Simulation summary

polar o-ZrO<sub>2</sub> with 6.25% of the cations replaced by Sn, (001)-oriented film at 0% biaxial strain, single Zr<sub>30</sub>Sn<sub>2</sub>O<sub>64</sub> special quasirandom structure by r2SCAN+rVV10 -> mean Born effective charge on Sn atoms 4.61 e, mean Born effective charge on Zr atoms 5.36 e, mean Born effective charge on O atoms -2.66 e